Within DFT-PBEsol, Ti2VC3 (space group Immm) ((100) in-plane biaxial strain of +0.5%) is found to have a lattice constant a of 2.982 Å, a lattice constant b of 4.253 Å, a unit-cell parameter c of 9.032 Å, a mass density of 5.298 g/cc, an avg. NN distance rNN of 2.108 Å and a shortest bond length from Ti to its first coordination sphere of 2.123 Å.
TlVC2 (space group R3m) was studied in DFT-PBE, where its formation enthalpy equals 0.94 eV per atom.
Within DFT (LDA), Nb4AlC3 (space group P63/mmc) is found to have a D(E) averaged from about 0.4 eV below to about 0.4 eV above EF of 0.288 states/eV per atom.
Al3B5N6P2 (space group P3m1) was studied in rVV10 (remark: doubtful: the gap is so narrow that the bands may be inverted), where its direction-averaged hole mass mh (harmonic mean) equals 0.116 m_e.
Within DFT-PBE, InLiO (space group P4222) (at p = 6 GPa) is found to have a relative volume change of -9.802 %.
Within AM05, SrFeNO2 (space group P4/mmm) is found to have an atomic volume of 11.1 Å^3/atom.
Within DFT (r2SCAN), CdVFeO4 (space group Pnma) is found to have a largest single-site spin moment (m_max) of 4.080 μ_B.
PdCo3 (space group R-3m) ((0001) in-plane biaxial strain of -1.5%) was studied in DFT-PBE, where its lattice constant a equals 2.557 Å, its unit-cell parameter c equals 25.29 Å, its mass density equals 9.858 g/cc, its avg. NN distance rNN equals 2.489 Å, its shortest bond length from Pd to its first coordination sphere equals 2.557 Å and its d_max from Pd to its first coordination shell equals 2.681 Å.